Computed values

harmonic transition-state theory on rev-vdW-DF2 run on *SiCl3I → *SiCl3 + *I on the Si/Ti-terminated Ti5Si3(0001) facet (remark: this method missed its lab check on barriers; the program warned about an electronic state; it probably has a faster way to split) finished: log10 of the forward rate coefficient in s⁻¹ at 200 °C = 9.7, log10 of the forward rate coefficient in s⁻¹ at 300 °C = 10.2, log10 of the forward rate coefficient in s⁻¹ at 400 °C = 10.6, log10 of the reverse reaction rate per site in s⁻¹ at unit coverages and 300 °C = -10.9, log10 γ at 300 °C, γ = reaction probability per gas-surface collision = 0.0
harmonic transition-state theory on RPBE//rev-vdW-DF2 run on the reaction Rh(cyclo[CCHCHCHCH])* → Rh* + cyclo[CCHCHCHCH]* on Rh(100) (remark: an adsorbate's ring lies on the surface, and has nearly left its metal; the saddle has no imaginary mode on a rigid slab) finished: log10 of the forward rate coefficient in s⁻¹ at 200 °C = 7.4, log10 of the forward rate coefficient in s⁻¹ at 300 °C = 8.3, log10 of the forward rate coefficient in s⁻¹ at 400 °C = 8.9
harmonic transition-state theory on r²SCAN+rVV10//rev-vdW-DF2 run on reaction Ru(dmbd)(CO)3* → Ru(CO)3* + dmbd* on Ru(0001) precovered with 10.1 H per nm², 1.59 nm² cell, dmbd: 2,3-dimethylbutadiene (remark: the same calculation in rev-vdW-DF2 missed its lab check on clean surfaces' barriers; a ligand is bound by another atom than usual; the search may have missed a lower arrangement of the layer; a lower path may have been missed; only an estimate, as no saddle converged; may be too fast, as any rise to the separated fragments isn't counted) finished: log10 of the forward rate coefficient in s⁻¹ at 200 °C = 3.5, log10 of the forward rate coefficient in s⁻¹ at 300 °C = 5.5, log10 of the forward rate coefficient in s⁻¹ at 400 °C = 6.8
harmonic transition-state theory on r²SCAN+rVV10//rev-vdW-DF2 run on the reaction CH3CNCH3* → CH3CNCH2* + H* on Ni/Si-terminated NiSi(010) (axes b < a < c) (remark: the same calculation in rev-vdW-DF2 missed its lab check on barriers) finished: log10 of the forward rate coefficient in s⁻¹ at 200 °C = 4.4, log10 of the forward rate coefficient in s⁻¹ at 300 °C = 5.7, log10 of the forward rate coefficient in s⁻¹ at 400 °C = 6.6, log10 of the reverse reaction rate per site in s⁻¹ at unit coverages and 300 °C = 5.9